Computed values

When the reaction intermediate for cleavage of the Ti–O bond in Ti(OH)F₂-OTi(OH)₃ (TiO₂ cluster model) by HCl in aqueous solution (3 further explicit waters, etchant at 1 mol/L, its parts already together, a path on which the metal first binds the new group; at this point: with the bond whole and a new group other than water on the metal) is calculated with B3LYP-D4/C-PCM, the Ti–O distance to the leaving group is 2.040 Å, the length of the new Ti-Cl bond is 2.364 Å and the ∠(new bond, bond to LG) is 165 deg.
We ran B3LYP-D4/C-PCM on the third transition state in the aqueous cleavage of the Ti-O bond of Ti(OSiH3)2(OH)-OSiH3 (a cluster model of a silicate of Ti) by HF2⁻ (3 further explicit waters, etchant at 1 mol/L, a path on which the metal first binds the new group; at this point: H transfer) and found that its Ti–O distance to the leaving group is 2.074 Å and its magnitude of the imaginary frequency ν‡ is 292 cm⁻¹.
We ran B3LYP-D4/C-PCM on the fourth intermediate in the aqueous cleavage of the Ti-O bond of Ti(OSiH3)2(OH)-OSiH3 (a cluster model of a silicate of Ti) by H2O2 (keeping its O-O bond) (3 further explicit waters, etchant at 1 mol/L, a path on which the metal first binds the new group; at this point: with the bond whole and a new group other than water on the metal) and found that its Ti–O distance to the leaving group is 1.884 Å.
We ran ωB97X-D3(BJ) on the gas-phase protolysis Ti(OH)I3 + H2O → Ti(OH)2I2 + HI and found that its new Ti–O bond length in the first product is 1.76 Å, its MBO(Ti–O) for the new bond in the first product is 1.17, its Hirshfeld charge of Ti in the first product is 0.46 e, its H–I internuclear separation for the new bond in the second-listed product is 1.61 Å and its Mayer bond order between the newly bonded H and I atoms in the second product is 0.99.